Cu4 Ge1 Ni2 O10 Si1 in Cm, No. 8 by PBEsol (remark: doubtful) -> energy of mixing from Cu2NiSiO5 and Cu2NiGeO5 in the C2/m structure 0.941 meV/atom